[DD-r2SCAN] c-Si, (Al_Si–N_Si) defect complex, lowest-energy structure taken separately for each charge: lowest eigenvalue of the elastic dipole tensor in charge state 0 (positive for lattice expansion) = -14.1 eV, intermediate principal elastic dipole component, charge 0 (sign convention: positive = expansive) = -14.1 eV, largest principal value of the elastic dipole tensor in charge state 0 (positive for lattice expansion) = -12.9 eV
[DD-r2SCAN] baddeleyite (ZrO2), Ge_Zr defect, lowest-energy structure taken separately for each charge (remark: not checked against measurements): lowest eigenvalue of the elastic dipole tensor in charge state 0 (positive for lattice expansion) = -16.7 eV, intermediate principal elastic dipole component, charge 0 (sign convention: positive = expansive) = -5.1 eV, largest principal value of the elastic dipole tensor in charge state 0 (positive for lattice expansion) = 1.6 eV
[HSE06 hybrid DFT] B4 ZnO, (Si_Zn–V_Zn) defect complex, lowest-energy structure taken separately for each charge (remark: not checked against measurements): lowest eigenvalue of the elastic dipole tensor in charge state +2, with the Fermi level at the VBM (positive for lattice expansion) = 2.0 eV, middle principal elastic dipole moment at charge +2, Fermi level at VBM (sign convention: positive expands the crystal) = 3.8 eV, largest eigenvalue of the defect force-dipole tensor at charge +2, with the Fermi level at the valence band edge (positive when the defect expands the lattice) = 5.7 eV
[r2SCAN meta-GGA] bixbyite In2O3 (Ia-3), Mn on In's site, in its lowest form at each charge (remark: the supercell may bias an open shell's anisotropy; not checked against measurements): lowest eigenvalue of the elastic dipole tensor in charge state +1, with the Fermi level at the VBM (positive for lattice expansion) = -12.2 eV, middle principal elastic dipole moment at charge +1, Fermi level at VBM (sign convention: positive expands the crystal) = -12.2 eV, largest eigenvalue of the defect force-dipole tensor at charge +1, with the Fermi level at the valence band edge (positive when the defect expands the lattice) = -8.9 eV
[HSE06 hybrid DFT] β-Si3N4, C_Si defect, lowest-energy structure taken separately for each charge (remark: not checked against measurements): lowest eigenvalue of the elastic dipole tensor in charge state -2, with the Fermi level at the VBM (positive for lattice expansion) = -8.5 eV, middle principal elastic dipole moment at charge -2, Fermi level at VBM (sign convention: positive expands the crystal) = -6.8 eV, largest eigenvalue of the defect force-dipole tensor at charge -2, with the Fermi level at the valence band edge (positive when the defect expands the lattice) = 6.7 eV
[RPBE] body-centered cubic Nb, (Ga_Nb–V_Nb) defect complex, most stable configuration on the diffusion path (remark: the same calculation in PBEsol missed its lab check): lowest eigenvalue of the elastic dipole tensor (positive for lattice expansion) = -12.1 eV, middle principal value of the elastic dipole tensor Pij (positive = expands the crystal) = -12.1 eV, largest principal value of the elastic dipole tensor (positive for lattice expansion) = -9.4 eV
[HSEsol] InGaZnO4 (P2/m), Li on Zn's site next to Sn on Ga's site, with its cations ordered, in its lowest form at each charge (remark: the supercell may bias an open shell's anisotropy; not checked against measurements): lowest eigenvalue of the elastic dipole tensor in charge state +1, with the Fermi level at the VBM (positive for lattice expansion) = 7.5 eV, middle principal elastic dipole moment at charge +1, Fermi level at VBM (sign convention: positive expands the crystal) = 8.0 eV, largest eigenvalue of the defect force-dipole tensor at charge +1, with the Fermi level at the valence band edge (positive when the defect expands the lattice) = 10.9 eV
[r2SCAN meta-GGA] hafnon (HfSiO4), In_i defect, most stable configuration on the diffusion path (remark: a rival form or path lies close; not checked against measurements): lowest eigenvalue of the elastic dipole tensor in charge state +3, with the Fermi level at the VBM (positive for lattice expansion) = 20.7 eV, middle principal elastic dipole moment at charge +3, Fermi level at VBM (sign convention: positive expands the crystal) = 24.8 eV, largest eigenvalue of the defect force-dipole tensor at charge +3, with the Fermi level at the valence band edge (positive when the defect expands the lattice) = 37.3 eV
[DD-r2SCAN] rhombohedral LaAlO3, (V_O–V_O) defect complex, lowest-energy structure taken separately for each charge (remark: rough, as the host's stress is far from linear; the supercell may bias an open shell's anisotropy; not checked against measurements): lowest eigenvalue of the elastic dipole tensor in charge state +1, with the Fermi level at the VBM (positive for lattice expansion) = -3.4 eV, middle principal elastic dipole moment at charge +1, Fermi level at VBM (sign convention: positive expands the crystal) = -1.1 eV, largest eigenvalue of the defect force-dipole tensor at charge +1, with the Fermi level at the valence band edge (positive when the defect expands the lattice) = 0.0 eV
[r2SCAN meta-GGA] alpha-quartz SiO2, (As_Si–V_O) defect complex, lowest-energy structure taken separately for each charge (remark: the supercell may bias an open shell's anisotropy; not checked against measurements): lowest eigenvalue of the elastic dipole tensor in charge state 0 (positive for lattice expansion) = -2.2 eV, intermediate principal elastic dipole component, charge 0 (sign convention: positive = expansive) = -1.2 eV, largest principal value of the elastic dipole tensor in charge state 0 (positive for lattice expansion) = 2.8 eV
[HSE06 hybrid DFT] monoclinic HfZrO4 (Pc), Ge_Hf defect, chemically ordered alloy, most stable configuration at every charge state (remark: the supercell may bias an open shell's anisotropy; not checked against measurements): lowest eigenvalue of the elastic dipole tensor in charge state +1, with the Fermi level at the VBM (positive for lattice expansion) = -5.4 eV, middle principal elastic dipole moment at charge +1, Fermi level at VBM (sign convention: positive expands the crystal) = -0.3 eV, largest eigenvalue of the defect force-dipole tensor at charge +1, with the Fermi level at the valence band edge (positive when the defect expands the lattice) = 5.9 eV
[HSE06 hybrid DFT] monoclinic HfO2, Be_Hf defect, lowest-energy structure taken separately for each charge (remark: not checked against measurements): lowest eigenvalue of the elastic dipole tensor in charge state -2, with the Fermi level at the VBM (positive for lattice expansion) = -1.8 eV, middle principal elastic dipole moment at charge -2, Fermi level at VBM (sign convention: positive expands the crystal) = 2.1 eV, largest eigenvalue of the defect force-dipole tensor at charge -2, with the Fermi level at the valence band edge (positive when the defect expands the lattice) = 11.1 eV
[r2SCAN meta-GGA] 4H-SiC, B_i defect, lowest-energy structure taken separately for each charge (remark: not checked against measurements): lowest eigenvalue of the elastic dipole tensor in charge state +1, with the Fermi level at the VBM (positive for lattice expansion) = 1.5 eV, middle principal elastic dipole moment at charge +1, Fermi level at VBM (sign convention: positive expands the crystal) = 1.5 eV, largest eigenvalue of the defect force-dipole tensor at charge +1, with the Fermi level at the valence band edge (positive when the defect expands the lattice) = 9.3 eV
[r2SCAN meta-GGA] wurtzite AlN, Co_Al defect, lowest-energy structure taken separately for each charge (remark: not checked against measurements): lowest eigenvalue of the elastic dipole tensor in charge state 0 (positive for lattice expansion) = 1.9 eV, intermediate principal elastic dipole component, charge 0 (sign convention: positive = expansive) = 2.1 eV, largest principal value of the elastic dipole tensor in charge state 0 (positive for lattice expansion) = 3.2 eV
[HSE06 hybrid DFT] zincblende SiGe, Ta_Si defect, chemically ordered alloy, most stable configuration at every charge state (remark: not checked against measurements): lowest eigenvalue of the elastic dipole tensor in charge state 0 (positive for lattice expansion) = 4.9 eV, intermediate principal elastic dipole component, charge 0 (sign convention: positive = expansive) = 4.9 eV, largest principal value of the elastic dipole tensor in charge state 0 (positive for lattice expansion) = 7.8 eV
[RPBE] fcc Ir, (Re_Ir–V_Ir) defect complex, most stable configuration on the diffusion path (remark: a rival form or path lies close; the same calculation in PBEsol missed its lab check): lowest eigenvalue of the elastic dipole tensor (positive for lattice expansion) = -11.0 eV, middle principal value of the elastic dipole tensor Pij (positive = expands the crystal) = -11.0 eV, largest principal value of the elastic dipole tensor (positive for lattice expansion) = -10.9 eV
[DD-r2SCAN] hexagonal La2O3 (P-3m1), Ti_La defect, lowest-energy structure taken separately for each charge (remark: not checked against measurements): lowest eigenvalue of the elastic dipole tensor in charge state +1, with the Fermi level at the VBM (positive for lattice expansion) = -7.7 eV, middle principal elastic dipole moment at charge +1, Fermi level at VBM (sign convention: positive expands the crystal) = -7.7 eV, largest eigenvalue of the defect force-dipole tensor at charge +1, with the Fermi level at the valence band edge (positive when the defect expands the lattice) = 3.0 eV
[RPBE] body-centered cubic W, B_i defect, most stable configuration on the diffusion path (remark: the same calculation in PBEsol missed its lab check): lowest eigenvalue of the elastic dipole tensor (positive for lattice expansion) = 11.9 eV, middle principal value of the elastic dipole tensor Pij (positive = expands the crystal) = 11.9 eV, largest principal value of the elastic dipole tensor (positive for lattice expansion) = 30.3 eV
[DFT (PBEsol)] anatase (TiO2), Si_i defect, most stable configuration on the diffusion path (remark: not checked against measurements): lowest eigenvalue of the elastic dipole tensor in charge state +4, with the Fermi level at the VBM (positive for lattice expansion) = 15.2 eV, middle principal elastic dipole moment at charge +4, Fermi level at VBM (sign convention: positive expands the crystal) = 18.8 eV, largest eigenvalue of the defect force-dipole tensor at charge +4, with the Fermi level at the valence band edge (positive when the defect expands the lattice) = 19.3 eV
[DD-r2SCAN] α-Al2O3 (R-3c), Ge on Al's site next to interstitial H, in its lowest form at each charge (remark: not checked against measurements): lowest eigenvalue of the elastic dipole tensor in charge state -2, with the Fermi level at the VBM (positive for lattice expansion) = 16.8 eV, middle principal elastic dipole moment at charge -2, Fermi level at VBM (sign convention: positive expands the crystal) = 40.1 eV, largest eigenvalue of the defect force-dipole tensor at charge -2, with the Fermi level at the valence band edge (positive when the defect expands the lattice) = 40.1 eV
[HSE06 hybrid DFT] cubic diamond (C), Sb_C defect, lowest-energy structure taken separately for each charge: lowest eigenvalue of the elastic dipole tensor in charge state 0 (positive for lattice expansion) = 38.7 eV, intermediate principal elastic dipole component, charge 0 (sign convention: positive = expansive) = 57.3 eV, largest principal value of the elastic dipole tensor in charge state 0 (positive for lattice expansion) = 57.3 eV
[HSE06 hybrid DFT] wurtzite GaN (P63mc), (H_i–H_i) defect complex, lowest-energy structure taken separately for each charge (remark: not checked against measurements): lowest eigenvalue of the elastic dipole tensor in charge state 0 (positive for lattice expansion) = 5.0 eV, intermediate principal elastic dipole component, charge 0 (sign convention: positive = expansive) = 6.6 eV, largest principal value of the elastic dipole tensor in charge state 0 (positive for lattice expansion) = 6.6 eV
[DFT (PBEsol)] α-Ti (P63/mmc), Co on Ti's site (remark: this method missed its lab check): lowest eigenvalue of the elastic dipole tensor (positive for lattice expansion) = -7.3 eV, middle principal value of the elastic dipole tensor Pij (positive = expands the crystal) = -5.5 eV, largest principal value of the elastic dipole tensor (positive for lattice expansion) = -5.5 eV
[DFT (PBEsol)] BN (F-43m), interstitial Co, in the lowest form on its migration path (remark: a rival form or path lies close; not checked against measurements): lowest eigenvalue of the elastic dipole tensor in charge state 0 (positive for lattice expansion) = 17.3 eV, intermediate principal elastic dipole component, charge 0 (sign convention: positive = expansive) = 48.8 eV, largest principal value of the elastic dipole tensor in charge state 0 (positive for lattice expansion) = 48.8 eV
[DD-r2SCAN] beta-Ga2O3 (C2/m), Mg_Ga defect, lowest-energy structure taken separately for each charge (remark: the supercell may bias an open shell's anisotropy; not checked against measurements): lowest eigenvalue of the elastic dipole tensor in charge state 0 (positive for lattice expansion) = 3.3 eV, intermediate principal elastic dipole component, charge 0 (sign convention: positive = expansive) = 5.4 eV, largest principal value of the elastic dipole tensor in charge state 0 (positive for lattice expansion) = 6.5 eV
[DD-r2SCAN] rocksalt MgO, (Na_Mg–V_Mg) defect complex, lowest-energy structure taken separately for each charge (remark: the supercell may bias an open shell's anisotropy; not checked against measurements): lowest eigenvalue of the elastic dipole tensor in charge state -1, with the Fermi level at the VBM (positive for lattice expansion) = 7.4 eV, middle principal elastic dipole moment at charge -1, Fermi level at VBM (sign convention: positive expands the crystal) = 9.4 eV, largest eigenvalue of the defect force-dipole tensor at charge -1, with the Fermi level at the valence band edge (positive when the defect expands the lattice) = 10.1 eV
[DD-r2SCAN] cubic Y2O3 (Ia-3), N on O's site, in its lowest form at each charge (remark: not checked against measurements): lowest eigenvalue of the elastic dipole tensor in charge state -1, with the Fermi level at the VBM (positive for lattice expansion) = 2.9 eV, middle principal elastic dipole moment at charge -1, Fermi level at VBM (sign convention: positive expands the crystal) = 3.3 eV, largest eigenvalue of the defect force-dipole tensor at charge -1, with the Fermi level at the valence band edge (positive when the defect expands the lattice) = 5.5 eV
[r2SCAN meta-GGA] MnP-type NiSi, Ti_Ni defect (remark: not checked against measurements): lowest eigenvalue of the elastic dipole tensor (positive for lattice expansion) = 9.1 eV, middle principal value of the elastic dipole tensor Pij (positive = expands the crystal) = 9.5 eV, largest principal value of the elastic dipole tensor (positive for lattice expansion) = 11.8 eV
[DFT (PBEsol)] alpha-MoSi2 (I4/mmm), Li_Mo defect (remark: not checked against measurements): lowest eigenvalue of the elastic dipole tensor (positive for lattice expansion) = 1.3 eV, middle principal value of the elastic dipole tensor Pij (positive = expands the crystal) = 1.3 eV, largest principal value of the elastic dipole tensor (positive for lattice expansion) = 1.5 eV